bare monoclinic HfO2(-111), surface Hf atom (bonded to 6 O, and to O of the adsorbate; 1.1 Å below the adsorbate-free surface's top heavy atom) beside reacted SOCl2 (split into ClOS (on Hf and O) and Cl (on Hf)), coverage 0.76 per nm² by r²SCAN+rVV10 (remark: other products may be lower) → shortest Hf–O bond 2.05 angstrom, maximum bond distance r_max(Hf–O) 2.25 angstrom, substrate–adsorbate bond distance d(Hf–O) 2.39 angstrom